First-principles data

- 1.7 HF nm⁻² on initially bare hexagonal La₂O₃(0001), reaction HF(g) → HF(surface, split or whole), cell area 1.20 nm²: r2SCAN+rVV10 (remark: not checked against measurements; a rebuilt layer, which a real surface needn't reach) mean differential reaction energy over the range from zero to this coverage -1.90 eV, avg. reaction energy, initial coverage 0.8 nm⁻², final coverage as stated -2.10 eV
- pristine monoclinic WO₃(001) slab after swapping 3.7 O atoms per nm² for 2 Cl atoms each, reaction O(surface) + 2 HCl(g) → 2 Cl(surface) + H2O(g), cell area 1.08 nm²: r2SCAN+rVV10 (remark: not checked against measurements) mean differential reaction energy over the range from zero to this coverage -0.74 eV, avg. reaction energy, initial coverage 2.8 nm⁻², final coverage as stated -1.04 eV